Relaxed structures from a DFT study of an ordered monolayer of the carboxylic acid C11H5F17O2 (R-COOH → RCOO* + H*, R = 1H,1H,2H,2H-perfluorodecyl, H* on a surface anion) on bare tetragonal SrTiO3(001), TiO2-ended

They can include metastable forms, forms that only their symmetry keeps from distorting, and reference structures, such as a clean host or a free molecule. Many lattices were held, and may come from another functional. Learned potentials proposed many of the starting structures, and made any amorphous part.

A slab (11 C, 17 F, 5 H, 18 O, 4 Sr and 6 Ti atoms), relaxed in rev-vdW-DF2 with the first 10 atoms held:
61
Lattice="5.5023 0 0 0 5.5023 0 0 0 42" pbc="T T F"
O 1.368 1.44 1.019
O 4.113 1.425 1.011
O 1.376 4.192 1.007
O 4.133 4.176 1
Ti 2.747 2.672 1.094
Ti 5.495 5.42 1.092
Sr 5.501 2.709 2.84
Sr 2.739 5.46 2.839
O 5.492 0.015 2.94
O 2.755 2.787 2.94
O 1.338 4.105 4.799
O 1.405 1.357 4.906
Ti 2.727 2.72 4.933
O 4.083 4.182 4.917
Ti 5.499 5.442 4.935
O 4.157 1.427 5.023
Sr 5.493 2.737 6.837
Sr 2.705 5.455 6.807
O 2.608 2.929 6.883
O 0.171 5.361 6.888
O 4.071 1.32 8.363
Ti 5.341 0.011 8.831
O 1.325 1.517 8.769
Ti 2.751 2.595 8.816
O 4.262 4.086 8.788
O 1.584 4.341 9.235
H 2.202 4.956 9.684
O 3.342 2.196 10.73
O 4.989 0.633 10.782
C 4.283 1.556 11.31
C 4.583 1.949 12.744
H 5.413 2.68 12.689
H 2.929 3.354 12.769
H 4.957 1.072 13.294
C 3.359 2.574 13.416
H 2.584 1.808 13.578
F 4.597 4.235 14.592
F 1.953 4.804 14.63
C 3.685 3.201 14.753
C 2.416 3.791 15.443
F 1.479 2.795 15.472
F 4.257 2.276 15.595
F 0.779 0.394 16.77
F 3.492 5.375 16.846
C 2.588 4.353 16.896
F 0.367 3.864 17.585
C 1.266 4.89 17.552
F 3.075 3.351 17.683
F 5.127 1.481 18.918
F 2.328 0.966 18.994
C 1.436 5.435 19.018
C 0.111 0.455 19.676
F 4.707 4.936 19.692
F 1.926 4.429 19.797
C 0.268 0.973 21.147
F 3.937 2.532 21.116
F 1.157 2.008 21.166
C 4.456 1.498 21.81
F 3.538 0.511 21.902
F 0.731 5.462 21.935
F 4.754 1.926 23.059

A slab (11 C, 17 F, 5 H, 18 O, 4 Sr and 6 Ti atoms), relaxed in rev-vdW-DF2 with the first 10 atoms held:
61
Lattice="5.5023 0 0 0 5.5023 0 0 0 42" pbc="T T F"
O 1.368 1.44 1.019
O 4.113 1.425 1.011
O 1.376 4.192 1.007
O 4.133 4.176 1
Ti 2.747 2.672 1.094
Ti 5.495 5.42 1.092
Sr 5.501 2.709 2.84
Sr 2.739 5.46 2.839
O 5.492 0.015 2.94
O 2.755 2.787 2.94
O 1.301 4.073 4.796
O 1.399 1.335 4.905
Ti 2.772 2.762 4.936
O 4.055 4.184 4.922
Ti 0.046 5.48 4.935
O 4.149 1.425 5.03
Sr 2.768 0.013 6.837
Sr 0.046 2.79 6.813
O 2.568 2.893 6.885
O 0.141 5.33 6.891
O 4.173 1.425 8.369
Ti 5.491 0.157 8.833
O 1.41 1.247 8.783
Ti 2.903 2.744 8.821
O 3.993 4.166 8.778
O 1.167 3.921 9.242
H 0.548 3.301 9.682
O 4.912 0.558 10.777
O 3.303 2.165 10.752
C 4.069 1.333 11.342
H 2.377 2.704 12.824
C 4.041 1.31 12.858
H 4.24 0.286 13.208
H 4.912 1.916 13.171
H 1.975 1.116 13.527
C 2.756 1.889 13.459
F 1.265 4.035 14.728
C 3.01 2.448 14.843
F 3.927 3.487 14.767
F 0.799 2.005 15.523
C 1.727 3.011 15.525
F 3.552 1.48 15.658
F 0.087 5.097 16.886
C 1.892 3.545 16.99
F 2.802 4.563 16.965
F 5.176 3.059 17.688
C 0.575 4.082 17.655
F 2.369 2.525 17.759
F 4.458 0.667 19.046
F 1.662 0.143 19.097
C 0.764 4.617 19.123
F 4.043 4.125 19.83
C 4.952 5.144 19.799
F 1.258 3.603 19.89
C 5.137 0.163 21.266
F 0.53 1.191 21.268
F 3.316 1.733 21.256
C 3.838 0.699 21.949
F 0.104 4.651 22.049
F 2.915 5.222 22.063
F 4.161 1.133 23.189

A slab (11 C, 17 F, 5 H, 18 O, 4 Sr and 6 Ti atoms), relaxed in rev-vdW-DF2 with the first 10 atoms held:
61
Lattice="5.5023 0 0 0 5.5023 0 0 0 42" pbc="T T F"
O 1.368 1.44 1.019
O 4.113 1.425 1.011
O 1.376 4.192 1.007
O 4.133 4.176 1
Ti 2.747 2.672 1.094
Ti 5.495 5.42 1.092
Sr 5.501 2.709 2.84
Sr 2.739 5.46 2.839
O 5.492 0.015 2.94
O 2.755 2.787 2.94
O 1.34 4.108 4.798
O 1.4 1.361 4.904
Ti 2.731 2.72 4.938
O 4.087 4.178 4.918
Ti 0.003 5.441 4.929
O 4.153 1.423 5.024
Sr 5.494 2.732 6.832
Sr 2.713 5.456 6.809
O 2.607 2.928 6.883
O 0.178 5.363 6.887
O 4.075 1.323 8.367
Ti 5.346 0.003 8.818
O 1.328 1.52 8.769
Ti 2.753 2.592 8.825
O 4.27 4.08 8.772
O 1.586 4.338 9.248
H 2.202 4.945 9.712
O 3.383 2.234 10.739
O 5.01 0.658 10.753
C 4.46 1.719 11.203
H 0.166 3.291 11.865
C 5.119 2.454 12.342
H 1.413 1.233 12.57
H 4.332 2.908 12.961
C 0.561 1.584 13.172
H 0.028 0.699 13.553
F 1.96 3.364 13.937
C 1.095 2.362 14.359
F 3 1.008 14.749
F 0.061 2.99 15.02
C 1.866 1.463 15.383
F 1.075 0.383 15.669
F 3.092 3.199 16.475
C 2.261 2.146 16.739
F 4.087 0.674 17.198
F 1.117 2.613 17.314
C 2.969 1.201 17.777
F 2.112 0.184 18.094
F 4.447 2.743 18.851
C 3.389 1.923 19.114
F 2.351 2.684 19.564
F 4.691 0.025 19.761
C 3.797 0.929 20.261
F 2.681 0.264 20.682
F 0.164 2.121 21.164
C 4.445 1.624 21.508
F 3.644 2.654 21.915
F 5.421 5.121 22.403
C 4.662 0.686 22.741
F 3.487 0.251 23.244
F 5.307 1.388 23.701

A slab (11 C, 17 F, 5 H, 18 O, 4 Sr and 6 Ti atoms), relaxed in rev-vdW-DF2 with the first 10 atoms held:
61
Lattice="5.5023 0 0 0 5.5023 0 0 0 42" pbc="T T F"
O 1.368 1.44 1.019
O 4.113 1.425 1.011
O 1.376 4.192 1.007
O 4.133 4.176 1
Ti 2.747 2.672 1.094
Ti 5.495 5.42 1.092
Sr 5.501 2.709 2.84
Sr 2.739 5.46 2.839
O 5.492 0.015 2.94
O 2.755 2.787 2.94
O 1.427 1.338 4.784
Ti 5.474 0.005 4.936
O 4.178 1.421 4.907
Ti 2.698 2.725 4.933
O 1.358 4.101 4.916
O 4.108 4.166 5.038
Sr 2.697 0.033 6.813
Sr 5.476 2.762 6.83
O 0.178 0.154 6.883
O 2.611 2.567 6.887
O 4.078 4.177 8.365
O 4.266 1.419 8.777
Ti 2.75 2.907 8.825
O 1.329 3.986 8.76
Ti 5.342 5.499 8.82
O 1.581 1.169 9.256
H 2.194 0.562 9.724
O 3.388 3.27 10.735
O 5.014 4.842 10.749
C 4.484 3.762 11.18
H 0.252 2.192 11.704
C 5.196 2.979 12.251
H 1.451 4.254 12.493
H 4.443 2.464 12.863
C 0.642 3.823 13.103
H 0.096 4.654 13.576
F 2.098 2.013 13.658
C 1.259 2.978 14.199
F 3.207 4.278 14.566
F 0.277 2.294 14.886
C 2.091 3.816 15.227
F 1.343 4.9 15.595
F 3.288 1.978 16.148
C 2.536 3.055 16.525
F 4.486 4.375 16.94
F 1.416 2.61 17.163
C 3.355 3.92 17.554
F 2.592 4.991 17.919
F 4.565 2.09 18.502
C 3.766 3.138 18.859
F 0.162 4.507 19.35
F 2.638 2.649 19.45
C 4.531 4.007 19.924
F 3.734 5.049 20.303
F 0.278 2.198 20.879
C 4.943 3.22 21.219
F 3.829 2.7 21.812
F 1.295 4.648 21.804
C 0.174 4.082 22.302
F 4.869 5.055 22.778
F 0.518 3.267 23.325

A slab (16 O, 4 Sr and 6 Ti atoms), relaxed in rev-vdW-DF2 with the first 10 atoms held:
26
Lattice="5.5023 0 0 0 5.5023 0 0 0 42" pbc="T T F"
O 1.368 1.44 1.019
O 4.113 1.425 1.011
O 1.376 4.192 1.007
O 4.133 4.176 1
Ti 2.747 2.672 1.094
Ti 5.495 5.42 1.092
Sr 5.501 2.709 2.84
Sr 2.739 5.46 2.839
O 5.492 0.015 2.94
O 2.755 2.787 2.94
O 1.561 1.222 4.89
O 4.313 1.55 4.909
Ti 2.687 2.713 4.913
O 1.245 3.982 4.919
O 3.993 4.295 4.935
Ti 5.431 5.486 4.914
O 0.025 0.025 6.883
O 2.755 2.731 6.883
Sr 5.463 2.751 6.987
Sr 2.711 5.489 6.99
Ti 5.43 0.001 8.747
Ti 2.677 2.743 8.748
O 4.16 1.368 8.842
O 1.428 4.136 8.829
O 4.18 4.116 8.816
O 1.41 1.381 8.854

A slab (22 C, 34 F, 10 H, 52 O, 12 Sr and 18 Ti atoms), relaxed in rev-vdW-DF2 with the first 30 atoms held:
148
Lattice="-5.5023 11.0046 0 -5.5023 -5.5023 0 0 0 42" pbc="T T F"
O -4.134 -4.062 1.019
O -6.871 -1.326 1
O -4.126 -1.311 1.007
O -1.369 -1.326 1
O -6.892 1.425 1.011
O -4.134 1.44 1.019
O -1.39 1.425 1.011
O -9.629 4.192 1.007
O -6.871 4.176 1
O -4.126 4.192 1.007
O -6.892 6.927 1.011
O -4.134 6.943 1.019
Ti -5.51 -0.082 1.092
Ti -8.258 2.672 1.094
Ti -2.755 2.672 1.094
Ti -5.51 5.42 1.092
Ti -8.258 8.175 1.094
Ti -5.51 10.922 1.092
Sr -5.503 -2.794 2.84
Sr -2.763 -0.042 2.839
Sr -5.503 2.709 2.84
Sr -8.266 5.46 2.839
Sr -2.763 5.46 2.839
Sr -5.503 8.211 2.84
O -2.747 -2.715 2.94
O -5.512 0.015 2.94
O -0.01 0.015 2.94
O -8.249 2.787 2.94
O -2.747 2.787 2.94
O -5.512 5.518 2.94
O -4.027 1.302 4.795
O -9.523 6.783 4.811
O -4.191 -1.45 4.927
Ti -5.529 -0.009 4.946
O -6.785 1.496 4.897
O -1.275 1.475 4.896
Ti -8.282 2.709 4.894
Ti -2.788 2.708 4.944
O -9.71 4.049 4.943
O -6.972 4.234 4.935
Ti -5.55 5.474 4.882
O -4.032 6.797 4.876
O -6.765 6.986 4.885
O -6.956 -1.274 4.988
Ti -0.026 -0.011 4.953
O -4.212 4.06 4.952
Ti -8.299 8.206 4.956
O -1.442 -1.282 5.056
Sr -5.546 -2.739 6.848
O -5.375 0.148 6.845
O -5.361 -5.31 6.923
Sr -2.842 0.031 6.859
O -2.807 2.608 6.894
O -8.271 2.717 6.881
Sr -5.52 2.729 6.934
Sr -8.287 5.475 6.889
Sr -2.806 5.478 6.875
O -5.525 5.572 6.873
O -8.366 8.058 6.904
Sr -5.519 8.216 6.859
O -6.876 -1.298 8.408
O -1.417 -1.299 8.386
O -4.171 -1.479 8.726
Ti -8.242 2.625 8.744
Ti -5.612 5.521 8.717
Ti -5.595 -0.103 8.831
O -6.808 1.417 8.76
O -9.645 4.101 8.789
O -4.161 4.126 8.755
O -6.912 4.189 8.807
Ti -5.486 10.808 8.837
Ti -2.706 -2.625 8.851
Ti -2.909 2.788 8.873
O -6.825 6.947 8.86
O -4.075 6.853 8.864
O -3.976 1.329 8.961
O -1.087 1.576 9.001
O -9.441 6.735 9.324
H -6.091 -3.391 9.657
H -8.772 6.147 9.738
O -2.311 -2.027 10.788
O -0.58 -0.561 10.779
O -6.143 -0.484 10.796
O -2.271 3.436 10.767
F -8.196 2.511 11.129
C -7.277 -0.953 11.151
C -1.636 -1.068 11.286
H -3.433 5.797 11.437
F -6.005 2.48 11.577
F -8.369 5.16 11.689
F -6.17 5.18 11.971
C -8.134 -0.12 12.078
H -1.233 1.467 12.227
C -7.23 2.333 12.151
H -3.192 -0.144 12.381
C -2.152 -0.46 12.581
C -7.373 4.98 12.601
H -3.133 4.703 12.783
C -7.411 0.987 12.853
C -1.288 0.718 13.031
C -7.485 3.516 13.133
F -8.218 7.139 13.143
H -0.258 0.387 13.241
H -6.404 0.662 13.155
H -2.211 -1.251 13.347
F -5.684 7.546 13.432
F -6.078 -2.168 13.619
F -8.773 3.371 13.581
C -7.553 6.1 13.717
H -7.982 1.173 13.773
F -3.077 1.951 14.036
F -6.627 3.37 14.192
C -1.818 1.411 14.264
C -6.224 6.67 14.332
F -5.331 5.66 14.545
C -6.383 -2.926 14.726
F -8.325 5.61 14.735
F -5.221 -3.478 15.203
F -2.419 4.321 15.244
F -1.951 0.534 15.323
F -5.303 9.461 15.349
F -4.942 -0.666 15.451
F -7.588 8.177 15.599
C -6.46 7.412 15.7
C -6.941 -1.954 15.815
F -4.096 7.683 15.941
F -6.77 1.141 15.964
C -5.279 8.344 16.128
C -5.841 -0.999 16.425
F -6.645 6.472 16.673
F -1.992 2.83 16.829
F -5.309 3.251 16.86
C -6.426 0.331 17.012
F -5.188 -1.667 17.42
F -4.156 0.974 17.442
C -5.318 8.811 17.621
F -7.547 0.045 17.735
F -9.898 4.282 17.791
C -5.421 1.12 17.929
F -6.537 9.304 17.934
C -5.738 2.654 18.008
F -7.089 2.83 18.126
F -5.025 7.79 18.453
F -5.198 4.73 19.022
F -5.47 0.589 19.185
C -5.062 3.397 19.207
F -3.745 3.098 19.271
F -5.648 3.062 20.375

A slab (22 C, 34 F, 10 H, 52 O, 12 Sr and 18 Ti atoms), relaxed in rev-vdW-DF2 with the first 30 atoms held:
148
Lattice="-5.5023 11.0046 0 -5.5023 -5.5023 0 0 0 42" pbc="T T F"
O -4.134 -4.062 1.019
O -6.871 -1.326 1
O -4.126 -1.311 1.007
O -1.369 -1.326 1
O -6.892 1.425 1.011
O -4.134 1.44 1.019
O -1.39 1.425 1.011
O -9.629 4.192 1.007
O -6.871 4.176 1
O -4.126 4.192 1.007
O -6.892 6.927 1.011
O -4.134 6.943 1.019
Ti -5.51 -0.082 1.092
Ti -8.258 2.672 1.094
Ti -2.755 2.672 1.094
Ti -5.51 5.42 1.092
Ti -8.258 8.175 1.094
Ti -5.51 10.922 1.092
Sr -5.503 -2.794 2.84
Sr -2.763 -0.042 2.839
Sr -5.503 2.709 2.84
Sr -8.266 5.46 2.839
Sr -2.763 5.46 2.839
Sr -5.503 8.211 2.84
O -2.747 -2.715 2.94
O -5.512 0.015 2.94
O -0.01 0.015 2.94
O -8.249 2.787 2.94
O -2.747 2.787 2.94
O -5.512 5.518 2.94
O -6.98 -1.259 4.841
O -6.761 1.485 4.849
O -1.281 1.495 4.842
O -6.785 6.985 4.837
O -1.459 -1.284 4.916
Ti -8.254 2.687 4.95
O -6.964 4.234 4.907
Ti -5.527 5.453 4.879
O -9.535 6.811 4.903
O -4.046 6.799 4.909
Ti -8.264 8.203 4.877
O -4.19 -1.455 4.991
Ti -5.552 -0.046 4.963
Ti -0.037 -0.022 4.956
O -4.033 1.312 4.991
Ti -2.738 2.705 4.963
O -9.712 4.07 4.984
O -4.227 4.073 5.015
Sr -8.302 5.448 6.82
Sr -5.496 8.23 6.801
Sr -5.536 -2.766 6.932
O -5.653 -0.051 6.897
Sr -2.767 -0.061 6.862
O -0.122 0.146 6.88
O -8.16 2.662 6.852
Sr -5.558 2.675 6.878
O -2.546 2.81 6.898
Sr -2.748 5.46 6.943
O -5.641 5.653 6.903
O -8.123 8.158 6.905
O -4.036 1.361 8.411
O -9.64 4.084 8.38
Ti -2.862 -2.729 8.73
O -4.175 4.119 8.716
Ti -5.548 5.414 8.718
O -4.119 -1.4 8.758
O -1.358 -1.335 8.813
O -6.832 1.476 8.841
O -6.933 4.274 8.801
O -9.491 6.837 8.816
O -4.106 6.868 8.808
Ti -5.603 -0.011 8.916
Ti -8.314 2.659 8.861
Ti -2.926 2.692 8.857
Ti -5.417 10.79 8.853
O -6.867 -1.299 9.01
O -1.195 1.528 9.144
O -6.718 7.04 9.377
H -6.136 -3.353 9.657
H -6.058 7.685 9.715
O -5.044 0.642 10.814
O -3.453 2.272 10.765
O -8.722 3.302 10.755
O -10.314 4.919 10.78
C -9.259 4.358 11.232
C -4.436 1.65 11.302
H -8.57 6.897 11.356
F -2.075 -1.633 12.313
H -4.203 4.229 12.25
H -7.519 4.72 12.4
C -8.581 5.005 12.418
C -8.759 6.529 12.377
H -5.982 2.455 12.516
C -4.911 2.211 12.634
H -4.28 -4.19 12.653
F -6.485 7.028 12.831
H -3.008 3.183 13.016
C -4.078 3.441 13.009
H -9.01 4.585 13.346
C -7.777 7.205 13.3
H -4.862 1.419 13.398
C -2.497 -2.259 13.462
F -3.837 -2.01 13.61
F -3.768 6.198 13.615
F -0.579 0.264 13.904
F -2.76 0.479 14.227
C -4.403 4.036 14.358
F -5.734 4.406 14.441
F -7.721 -0.55 14.611
C -3.543 5.314 14.641
F -7.828 6.64 14.559
C -1.752 -1.651 14.693
C -1.621 -0.092 14.718
F -5.987 8.85 14.725
F -6.584 -2.884 15.196
F -7.658 2.146 15.184
F -4.173 3.116 15.361
F -2.425 -2.037 15.816
F -4.999 6.718 15.884
F -4.782 -3.918 15.981
C -3.801 6.072 15.985
C -6.108 -3.675 16.203
C -1.367 0.462 16.175
C -8.168 1.615 16.336
F -9.305 3.695 16.415
F -5.06 -1.032 16.678
F -2.578 0.612 16.786
F -0.623 -0.438 16.877
F -7.169 0.956 16.991
F -3.875 5.183 17.014
C -8.667 2.803 17.23
F -6.428 3.646 17.176
F -7.849 5.831 17.334
C -6.261 -2.907 17.561
F -1.986 3.181 17.594
C -5.189 -1.792 17.791
C -7.52 3.56 17.988
F -3.993 -2.334 18.101
F -4.047 7.83 18.155
C -7.921 5.014 18.421
F -6.163 -3.794 18.595
F -5.582 -1.004 18.814
F -9.205 5.011 18.893
F -7.184 2.841 19.099
F -5.707 5.475 19.222
C -7.013 5.628 19.536
F -7.285 6.949 19.641
F -7.251 5.045 20.73

A slab (22 C, 34 F, 10 H, 52 O, 12 Sr and 18 Ti atoms), relaxed in rev-vdW-DF2 with the first 30 atoms held:
148
Lattice="-5.5023 11.0046 0 -5.5023 -5.5023 0 0 0 42" pbc="T T F"
O -4.134 -4.062 1.019
O -6.871 -1.326 1
O -4.126 -1.311 1.007
O -1.369 -1.326 1
O -6.892 1.425 1.011
O -4.134 1.44 1.019
O -1.39 1.425 1.011
O -9.629 4.192 1.007
O -6.871 4.176 1
O -4.126 4.192 1.007
O -6.892 6.927 1.011
O -4.134 6.943 1.019
Ti -5.51 -0.082 1.092
Ti -8.258 2.672 1.094
Ti -2.755 2.672 1.094
Ti -5.51 5.42 1.092
Ti -8.258 8.175 1.094
Ti -5.51 10.922 1.092
Sr -5.503 -2.794 2.84
Sr -2.763 -0.042 2.839
Sr -5.503 2.709 2.84
Sr -8.266 5.46 2.839
Sr -2.763 5.46 2.839
Sr -5.503 8.211 2.84
O -2.747 -2.715 2.94
O -5.512 0.015 2.94
O -0.01 0.015 2.94
O -8.249 2.787 2.94
O -2.747 2.787 2.94
O -5.512 5.518 2.94
O -4.015 1.284 4.791
O -9.517 6.777 4.802
O -4.213 -1.461 4.932
O -6.783 1.517 4.92
Ti -8.26 2.705 4.89
O -9.725 4.031 4.889
O -4.238 4.052 4.903
O -6.986 4.248 4.931
Ti -5.52 5.449 4.874
O -4.02 6.789 4.897
O -6.76 6.993 4.896
Ti -8.283 8.198 4.949
O -6.97 -1.26 4.988
Ti -5.509 -0.025 4.953
O -1.268 1.484 4.955
Ti -2.779 2.699 4.954
Ti -5.506 10.977 4.952
O -1.456 -1.272 5.052
Sr -5.486 8.202 6.787
Sr -5.497 -2.781 6.875
Sr -2.821 0.024 6.875
O -5.4 0.182 6.853
O -2.92 2.688 6.877
O -8.325 2.802 6.913
Sr -8.243 5.467 6.855
Sr -2.749 5.462 6.89
O -10.776 5.613 6.912
O -5.51 5.55 6.877
O -8.389 8.062 6.895
Sr -5.518 2.712 6.971
O -6.81 -1.375 8.403
O -6.792 9.573 8.367
O -4.063 -1.295 8.698
O -1.416 1.351 8.692
Ti -5.531 5.459 8.712
Ti -5.506 -0.175 8.837
Ti -0.208 0.006 8.825
O -6.967 1.356 8.825
Ti -8.243 2.629 8.771
O -6.808 4.119 8.834
O -4.064 4.274 8.8
O -7.015 6.822 8.843
Ti -8.12 8.272 8.837
Ti -2.861 2.75 8.875
O -4.254 7.049 8.86
O -4.147 1.491 9.005
O -9.433 4.441 9.063
O -4.304 -3.901 9.317
H -8.865 5.005 9.633
H -4.88 -3.263 9.795
O -0.741 -0.434 10.749
O -2.275 -2.115 10.751
O -6.002 -0.674 10.792
O -2.216 3.353 10.757
H -3.228 5.857 10.84
C -7.205 -1.02 11.062
F -8.587 2.919 11.224
C -1.612 -1.179 11.31
C -8.112 0.01 11.695
H -6.516 1.498 11.703
H -2.922 0.901 11.926
C -7.367 1.187 12.331
H -3.298 5.026 12.398
C -8.285 2.372 12.489
F -6.741 4.17 12.563
C -1.91 -0.88 12.758
C -2.919 0.294 12.847
F -9.439 5.079 12.763
H -3.943 -0.078 13.006
F -3.994 7.501 13.022
H -2.315 -1.772 13.246
H -0.964 -0.601 13.243
F -3.984 2.912 13.209
H -6.972 0.91 13.321
C -7.693 3.553 13.331
F -1.347 1.874 13.627
C -8.738 4.604 13.837
F -4.062 -3.394 13.93
F -7.221 6.464 13.85
C -2.512 1.215 13.976
C -3.579 2.287 14.359
F -7.08 3.026 14.436
C -8.148 5.828 14.624
F -9.592 3.949 14.68
F -4.753 4.959 14.723
F -2.027 4.035 14.844
F -4.663 1.64 14.895
C -9.241 6.887 15.044
F -2.231 0.497 15.123
F -4.481 -1.2 15.408
C -3.09 3.362 15.391
F -4.849 -4.766 15.49
F -7.536 5.35 15.748
F -8.242 0.85 15.758
C -4.148 4.434 15.833
F -7.62 8.481 15.751
C -3.276 -3.12 16.165
F -5.225 7.23 16.254
C -4.319 -2.003 16.499
F -2.682 2.706 16.513
F -5.086 3.811 16.599
C -3.509 5.635 16.631
F -5.517 -2.582 16.798
C -4.538 6.629 17.271
F -8.539 7.191 17.317
F -5.128 9.675 17.445
F -8.309 2.789 17.537
F -2.688 -0.615 17.625
F -2.71 5.141 17.622
C -3.945 -1.093 17.722
F -4.809 -0.052 17.75
F -5.419 5.941 18.052
C -3.887 7.743 18.167
C -4.855 8.92 18.529
F -4.062 -1.782 18.877
F -6.015 8.448 19.04
F -8.977 1.671 19.335
F -9.758 4.198 19.456

A slab (48 O, 12 Sr and 18 Ti atoms), relaxed in rev-vdW-DF2 with the first 30 atoms held:
78
Lattice="-5.5023 11.0046 0 -5.5023 -5.5023 0 0 0 42" pbc="T T F"
O -4.134 -4.062 1.019
O -6.871 -1.326 1
O -4.126 -1.311 1.007
O -1.369 -1.326 1
O -6.892 1.425 1.011
O -4.134 1.44 1.019
O -1.39 1.425 1.011
O -9.629 4.192 1.007
O -6.871 4.176 1
O -4.126 4.192 1.007
O -6.892 6.927 1.011
O -4.134 6.943 1.019
Ti -5.51 -0.082 1.092
Ti -8.258 2.672 1.094
Ti -2.755 2.672 1.094
Ti -5.51 5.42 1.092
Ti -8.258 8.175 1.094
Ti -5.51 10.922 1.092
Sr -5.503 -2.794 2.84
Sr -2.763 -0.042 2.839
Sr -5.503 2.709 2.84
Sr -8.266 5.46 2.839
Sr -2.763 5.46 2.839
Sr -5.503 8.211 2.84
O -2.747 -2.715 2.94
O -5.512 0.015 2.94
O -0.01 0.015 2.94
O -8.249 2.787 2.94
O -2.747 2.787 2.94
O -5.512 5.518 2.94
O -4.281 -1.502 4.916
O -7.036 -1.192 4.926
O -1.534 -1.191 4.924
Ti -5.529 -0.063 4.912
O -3.969 1.246 4.898
O -6.717 1.563 4.911
O -1.216 1.561 4.911
Ti -8.26 2.685 4.912
Ti -2.757 2.684 4.913
O -9.784 4 4.915
O -4.282 4 4.915
O -7.037 4.311 4.925
Ti -5.529 5.439 4.912
O -9.471 6.749 4.899
O -3.97 6.749 4.901
O -6.717 7.064 4.911
Ti -8.26 8.186 4.912
Ti -5.529 10.941 4.912
O -5.497 -5.479 6.884
O -2.754 -2.746 6.884
O -5.495 0.026 6.884
O -8.256 2.756 6.885
O -2.756 2.754 6.884
O -5.497 5.524 6.885
Sr -5.517 -2.771 6.993
Sr -2.771 -0.025 6.992
Sr -5.517 2.731 6.99
Sr -8.274 5.478 6.993
Sr -2.772 5.477 6.993
Sr -5.517 8.232 6.991
Ti -2.788 -2.785 8.747
Ti -5.538 -0.032 8.746
Ti -0.035 -0.032 8.746
Ti -8.291 2.714 8.748
Ti -2.788 2.715 8.747
Ti -5.539 5.468 8.748
O -4.121 -4.093 8.833
O -6.849 -1.365 8.813
O -4.098 -1.341 8.834
O -6.872 1.387 8.84
O -4.121 1.409 8.834
O -1.37 1.388 8.839
O -6.849 4.137 8.821
O -9.6 4.162 8.833
O -4.097 4.162 8.836
O -6.871 6.89 8.839
O -4.121 6.912 8.835
O -6.849 9.64 8.817

A slab (11 C, 17 F, 5 H, 34 O, 8 Sr and 12 Ti atoms), relaxed in rev-vdW-DF2 with the first 20 atoms held:
87
Lattice="5.5023 0 0 0 11.0046 0 0 0 42" pbc="T T F"
O 1.368 1.44 1.019
O 4.113 1.425 1.011
O 1.376 4.192 1.007
O 4.133 4.176 1
O 1.368 6.943 1.019
O 4.113 6.927 1.011
O 1.376 9.694 1.007
O 4.133 9.678 1
Ti 2.747 2.672 1.094
Ti 5.495 5.42 1.092
Ti 2.747 8.175 1.094
Ti 5.495 10.922 1.092
Sr 5.501 2.709 2.84
Sr 2.739 5.46 2.839
Sr 5.501 8.211 2.84
Sr 2.739 10.963 2.839
O 5.492 0.015 2.94
O 2.755 2.787 2.94
O 5.492 5.518 2.94
O 2.755 8.289 2.94
O 4.245 1.539 4.84
O 4.267 7.014 4.833
O 1.495 1.299 4.911
Ti 2.756 2.69 4.894
O 3.995 4.285 4.916
Ti 5.463 5.459 4.895
O 1.486 6.773 4.91
O 4.01 9.757 4.915
O 1.253 4.047 4.995
Ti 2.747 8.178 4.967
O 1.278 9.54 5.003
Ti 5.469 10.949 4.953
O 5.383 0.127 6.846
O 2.857 2.741 6.886
Sr 5.496 2.691 6.919
Sr 2.703 5.465 6.928
O 5.408 5.612 6.93
O 2.885 8.089 6.894
Sr 5.442 8.226 6.876
Sr 2.731 10.977 6.869
O 1.343 9.62 8.387
O 1.432 1.376 8.697
Ti 2.73 2.646 8.739
O 1.36 4.12 8.767
Ti 5.501 5.366 8.77
O 4.132 9.666 8.76
Ti 5.415 10.964 8.831
O 4.182 1.426 8.934
O 4.087 4.23 8.852
O 1.431 6.894 8.875
Ti 2.546 8.333 8.868
O 4.281 7.021 9.287
H 4.913 7.681 9.646
O 0.587 10.61 10.749
O 2.277 9.077 10.795
F 2.384 2.246 11.271
C 1.597 10.038 11.284
F 0.147 5.256 11.412
H 3.954 0.167 11.747
F 5.087 2.611 11.679
F 3.076 4.749 11.814
F 0.29 7.537 12.348
C 2.967 1.915 12.495
C 3.288 0.44 12.581
C 2.039 10.536 12.649
C 4.212 2.829 12.703
C 5.211 5.254 12.71
C 3.925 4.367 12.806
F 3.713 7.131 12.984
H 1.21 0.054 13.146
C 5.016 6.761 13.156
H 2.304 9.652 13.247
H 3.865 0.316 13.508
F 2.051 2.272 13.464
F 0.694 4.708 13.475
F 4.802 2.444 13.884
F 3.344 4.614 14.021
F 4.957 9.364 14.197
C 5.45 7.059 14.641
F 1.312 7.104 14.684
C 4.889 8.414 15.184
F 5.017 6.073 15.475
F 3.587 8.233 15.526
F 1.307 9.548 16.076
C 0.128 8.997 16.432
F 4.858 9.962 16.981
F 0.346 8.034 17.354
